Computed values

LaZn2 (Imma), +0.8% biaxial strain in the (001) plane
functional: PBEsol
DOS within ~0.2 eV of EF: 0.786 states/eV per atom
energy difference ΔE with respect to the unstrained lattice: 0.600 meV per atom
average in-plane stress (tensile positive): 0.679 GPa

Nb4CN2 (#139)
functional: LAK
DOS within ~0.2 eV of EF: 0.421 states/eV per atom

LaCd (#221), fixed LaZn cell
functional: vdW-DF
DOS within ~0.2 eV of EF: 1.186 states/eV per atom
avg. Fermi velocity vF: 3.805 10⁵ m/s

TaMo2S5Se, 2D form
functional: r²SCAN
DOS within ~0.2 eV of EF: 0.297 states/eV per atom